DFT results

| formula | theory | remark | result |
|---|---|---|---|
| PdCu3/4H-SiC(0001) contact | r²SCAN with HSE06 band edges | this method failed its lab check | φ_Bn 1.59 eV; φ_Bp 1.54 eV |
| CaSi2/CdS(0001) contact | r²SCAN with HSE06 band edges | this method failed its lab check | φ_Bn -0.60 eV; φ_Bp 2.77 eV |
| SrSb2O6(10-12) contacted by YSi(001) | r²SCAN+rVV10 with HSE06 band edges | this method failed a lab check: a barrier's change between two metals on one substrate | φ_Bn 0.22 eV; φ_Bp 4.64 eV |
| V(110)/HfO2(110) (polar orthorhombic hafnia structure) interface | r²SCAN+rVV10 with HSE06 band edges | - | φ_Bn 1.51 eV |